DFT results

hybrid DFT (HSE06) predicts that the SiO<sub>2</sub>/4H-SiC(11-20) interface with one nearby C atom replaced by P (4H-SiC side, 2.1 Å from interface no. 1) (remark: one site in one model; shallow levels aren't counted) has a q(E<sub>F</sub> = E<sub>VBM</sub>), 4H-SiC of 1 e and a stable charge state at the CBM of 4H-SiC of -1 e.